Calculated properties

MACE-MPA-0 (machine-learned potential) gives Nb2MoCN2 (space group P-6m2, #187) a heat of formation of -0.55 eV/atom. PBE+D3(BJ) predicts that B3PN2 (space group Imm2, #44) has a heat of formation of -0.76 eV/atom. GGA-PBEsol predicts that YNi2P2 (space group I4/mmm, #139) has a heat of formation of -1.13 eV/atom. r²SCAN predicts that TiWTaAl (space group F-43m, #216) has a heat of formation of -0.16 eV/atom. SCAN predicts that α-germanium telluride has a heat of formation of -0.05 eV/atom. Experimentally, it has a formation enthalpy of -0.169 eV/atom (298 K). r²SCAN predicts that rock-salt hafnium carbide has a heat of formation of -1.14 eV/atom. When HfC (Fm-3m) is measured, the formation enthalpy is -230.3 kJ/mol (B1, 298 K). GGA-PBEsol gives rock-salt zinc oxide (space group Fm-3m, #225) a heat of formation of -1.38 eV/atom. In experiments on ZnO (zincite, P63mc), the formation enthalpy is -348.3 kJ/mol (298 K). TPSS gives MgCuSn (space group F-43m) a heat of formation of -0.15 eV/atom. GGA-PBEsol gives HfAlCN (space group P3m1) a heat of formation of -0.44 eV/atom. PW91 gives WCu2Pt (space group P4/mmm) a heat of formation of 0.33 eV/atom. DFT-LDA gives TiAg2In (space group Fm-3m) a heat of formation of -0.08 eV/atom. PET-OMAD-S (machine-learned potential) gives Ta2MoB6 (space group R-3m) a heat of formation of -0.59 eV/atom. DFT-LDA gives ZnAl2Te4 (space group I-4) a heat of formation of -0.42 eV/atom. GGA-PBEsol predicts that half-Heusler titanium cobalt antimonide (space group F-43m, #216) has a heat of formation of -0.72 eV/atom. GGA-PBEsol predicts that Pb2SnS2Se (space group P-3m1, #164) has a heat of formation of -0.51 eV/atom. GGA-PBE predicts that ScTaO4 (scandium tantalate) (space group I-4m2, #119) (remark: doubtful: it includes the strain energy of another functional's geometry) has a heat of formation of -3.19 eV/atom.